DFT results

At the DFT (r2SCAN) level, a C-on-N substitution neighboring interstitial H in h-BN [P63/mmc] (defect charge 0, lattice constants taken from experiment) shows an average Bader charge of 3 B atoms 1.7 Å from the defect center of 2.13 e, an average Bader charge of 6 N atoms 2.7 Å from the defect center of -2.22 e, a Bader charge of one B atom 2.7 Å from the defect center of 2.21 e, a Bader charge of one B atom 3.0 Å from the defect center of 2.22 e, an average Bader charge of 3 N atoms 3.0 Å from the defect center of -2.22 e and an average Bader charge of 3 B atoms 3.9 Å from the defect center of 2.22 e.
At the DFT (r2SCAN) level, B substituting for Ta in amorphous Ru37Ta37N26 (average over sites) (remark: a learned potential made the glass) shows a net Bader charge of B of 0.50 e, a Bader region volume of the B atom of 7.3 Å^3, a magnetic moment per B atom of 0 Bohr magnetons and a distance from B to its nearest neighbor of 1.71 Å.
According to DFT (r2SCAN), B migration by the interstitial mechanism in Au [Fm-3m] (at the highest saddle for diffusion in three dimensions, B next to 4 Au) has a B Bader charge of 0.68 e and a QTAIM atomic basin volume of B of 6.1 Å^3.
At the r2SCAN on r2SCAN+rVV10 geometries level, a B atom (bonded to 4 H and B; 1.8 Å above the adsorbate-free surface's top heavy atom) of intact adsorbed B2H6 on bare monoclinic HfO2(001) (coverage 0.95 per nm²) (remark: the surface is metastable, as it has a lower form; at best metastable, as a reacted form is lower; a bond of the surface opens) shows a Bader effective charge of boron in the ground state of 1.80 e, a Bader atomic charge q(B) in the core-hole final state, hole charge counted of -0.24 e and a Bader electron gain ΔN of the adsorbate in response to core ionization (overestimates the transferred charge) of 0.26.
According to DFT (r2SCAN), B substituting for Ta in amorphous Ni50Ta50 (average over sites) (remark: a learned potential made the glass) has a net Bader charge of B of -1.14 e, a Bader region volume of the B atom of 11.7 Å^3, a magnetic moment per B atom of 0 Bohr magnetons and a distance from B to its nearest neighbor of 2.12 Å.